First-principles data

AlUTiO6 in P-31c was studied in HSE, where its calculated Eg (direct) equals 3.65 eV.
Within HSE, RaNaSb in P-62m is found to have a calculated Eg of 1.23 eV.
Within r²SCAN+U+rVV10, CdMnInBr5 in C2/c is found to have an electric field gradient (EFG) Vzz at indium nuclei of 5.35 ×10²¹ V/m², an electric field gradient asymmetry η at the indium nucleus of 0.15, a magnitude of the In quadrupole coupling constant of 99.8 MHz and a frequency of the uppermost In NQR line of 16.6 MHz.
TlPbBiS3 in P21/m was studied in r²SCAN shifted to the HSE06 gap+SOC, where its refractive index n along [100] at λ = 589 nm equals 4.37, its nb(589 nm) equals 4.41 and its refractive index n for 589 nm light polarised normal to (001) equals 4.47.
ordered In1.5Ga0.5Bi in Pmc2_1 was studied in r²SCAN+rVV10, where its In–Bi nearest-neighbor distance equals 3.05 Å, its Ga–Bi nearest-neighbor distance equals 3.16 Å and its In–In nearest-neighbor distance equals 3.23 Å.
SnPdCoTi in I-4m2 was studied in r²SCAN, where its real part of the relative permittivity at 633 nm equals 8.9 and its ε2 at 633 nm equals 20.
Sr2Sb2S5 in Ima2 was studied in r²SCAN+rVV10, where its mh* along b equals 0.13 m0, its hole mass parallel to the c-axis equals 0.20 m0 and its hole mass along the a-axis equals 0.25 m0.
TlCdSb in Pnma was studied in r²SCAN+rVV10, where its DOS at the Fermi level (SOC included) equals 0.016 per eV per atom.
Within r²SCAN, Ga2Au7Cu2 in C2/m is found to have an ε2^inter(0.5 eV) of 119, an ε2^inter(0.75 eV) of 72, an ε2^inter(1 eV) of 47, an ε2^inter(1.25 eV) of 28, an ε2^inter(1.5 eV) of 17 and an ε2^inter(2 eV) of 9.7.
Within r²SCAN, GaNi2La in R-3m is found to have a real part of the relative permittivity at 633 nm of -4.4 and an ε2 at 633 nm of 17.
NaEu(SeO4)2 in P-1 was studied in r²SCAN, where its effective density of states in the valence band at room temperature equals 7.7e+20 cm^-3, its energy offset ΔE to the next same-spin valence band equals 0.00 eV and its E_VBM − E_VBM(opposite spin) equals 0.06 eV.
GaAuZr4C2 in P-6m2 was studied in r²SCAN, where its unscreened Drude plasma energy equals 3.71 eV, its minimum principal-axis bare plasma energy ħω_p,min equals 2.28 eV, its lowest bulk plasmon energy equals 14.48 eV, its solar-weighted absorptance of an optically thick sample equals 47 %, its daylight transmittance of a 10 nm film equals 34 % and its width of the energy range where the principal components of Re ε differ in sign equals 0.00 eV.
Within r²SCAN, Zn2Ca3Ge3 in Cmcm is found to have a Zn 3d orbital occupancy per atom of 10, a Zn 3d-band center vs. EF (occupied states) of -7.97 eV, a Ge 4s orbital occupancy per atom of 1.7, a Ge 4s-band center vs. EF (occupied states) of -8.85 eV, a Ge 4p orbital occupancy per atom of 4.0 and a Ge 4p-band center vs. EF (occupied states) of -2.78 eV.
YCo5P2 in Immm was studied in r²SCAN, where its Co–P nearest-neighbor distance equals 2.13 Å and its Y–P nearest-neighbor distance equals 2.86 Å.
Ba2TlO3Br in P4/nmm was studied in r²SCAN shifted to the HSE06 gap, where its calculated absorption onset relative to the band gap equals 1.22 eV, its direct absorption onset at α = 10 μm⁻¹ equals 2.81 eV, its optical absorption coefficient for vertical transitions at a wavelength of 589 nm equals 0.00 per μm and its ideal PCE at 0.5 μm absorber thickness (direct transitions only) equals 6.2 %.
RuSc3C4 in C2/m was studied in r²SCAN, where its R at λ = 450 nm equals 43 %, its R at λ = 550 nm equals 45 %, its R at λ = 633 nm equals 44 % and its R at λ = 650 nm equals 44 %.
NbTa10 in C2/m was studied in r²SCAN (remark: metallic, and in good metals electrons carry most of the heat), where its Pugh's ratio B/G equals 3.19, its longitudinal acoustic velocity equals 4.23 km s⁻¹, its shear sound velocity equals 1.99 km s⁻¹, its average sound velocity equals 2.24 km s⁻¹, its Debye temperature equals 254 K and its κph,min equals 0.66 W/(m K).
Within r²SCAN, the 193Ir Mössbauer spectrum of IrDySi3 in I4mm is found to have a δ(Ir) relative to metallic Ir of 0.81 mm/s.
Ni3Ca in R-3m was studied in r²SCAN, where its density of states at the Fermi energy equals 0.69 per eV per atom.
NiRb2O2 in I4/mmm was studied in r²SCAN+U, where its net magnetization equals 0.00 Bohr magnetons per atom.
Within r²SCAN, ordered Ba0.2Sr0.8 in R-3m is found to have a formation energy per atom of -0.01 eV atom⁻¹.
Within r²SCAN, TiNpNaO5 in C2/c is found to have a saturation magnetisation μ_0M_s of 0.18 T.
Within r²SCAN+U, Cu2CoO4 in Fd-3m is found to have a Pugh's ratio B/G of 2.81, a longitudinal acoustic velocity of 6.80 km s⁻¹, a shear sound velocity of 3.34 km s⁻¹, an average sound velocity of 3.75 km s⁻¹, a Debye temperature of 518 K and a κph,min of 1.6 W/(m K).
Within r²SCAN, Ta4BS5 in C2/m is found to have an atomic volume of 17.6 Å³/atom.